Simulation summary

Task: estimate the HSE06 on a learned potential's paths result for Cu_i migration in ordered Cu2Cd0.5Zn0.5SnS4 (P-42m) (ion charge: 1, path: the easiest).
Answer: migration energy ΔEm 0.21 eV

Task: estimate the r²SCAN with HSE06 band edges result for a substitutional praseodymium impurity at the lithium site (Pr_Li) in Li2CN2 (lithium cyanamide) (I4/mmm) (remark: 4f levels left out).
Answer: trap level Et − Ev (+/2+) 2.55 eV, trap depth Ec − Et (+/2+) 2.34 eV, trap level Et − Ev (0/+) 3.11 eV, trap depth Ec − Et (0/+) 1.78 eV, trap level Et − Ev (-/0) 4.70 eV and trap depth Ec − Et (-/0) 0.19 eV

Q: What does r²SCAN give for a calcium–gallium defect pair (Ca_Ga–Ga_i) in β-gallium(III) oxide?
A: The trap level Et − Ev (0/2+) is 3.10 eV.

Task: estimate the r²SCAN on a learned potential's paths result for migration of the silver vacancy in orthorhombic Ag3Sn (path: the easiest).
Answer: migration energy ΔEm 0.40 eV